First-principles data

r²SCAN+rVV10 run on bilayer of GaSe-type Ga2SSe (S-Ga-Ga-Se from the bottom) midway between AbbA BaaB and AbbA CbbC stacking, sites lettered from the bottom, anions in capitals (remark: not checked against measurements) finished: relative energy with respect to AbbA BaaB stacking = 14.28 meV per unit cell, d_int (distance between the layers' facing atomic planes) = 3.365 Å, electrostatic potential of the top vacuum region relative to the bottom one = 430.8 mV
rev-vdW-DF2 run on a bilayer of GaSe-type GaInSe2 (Se-Ga-In-Se from the bottom) midway between AbbA BaaB and AbbA CbbC stacking, sites lettered from the bottom, anions in capitals (remark: not checked against measurements; sensitive to the choice of valence shells) finished: relative energy with respect to AbbA BaaB stacking = 13.73 meV per unit cell, d_int (distance between the layers' facing atomic planes) = 3.239 Å
HSE06-D3(BJ) on r²SCAN+rVV10 geometries run on antiparallel bilayer of GaSe-type AlSe on GaSe in AbbA CbbC stacking, sites lettered from the bottom, anions in capitals, strained to a common lattice (remark: not checked against measurements; sensitive to the layer spacing, which this method didn't relax) finished: relative energy with respect to AbbA BaaB stacking = -1.36 meV per unit cell
DFT (LDA) run on antiparallel bilayer of GaSe-type AlSe midway between AbbA BaaB and AbbA CbbC stacking, sites lettered from the bottom, anions in capitals (remark: not checked against measurements) finished: relative energy with respect to AbbA BaaB stacking = 13.22 meV per unit cell, d_int (distance between the layers' facing atomic planes) = 3.305 Å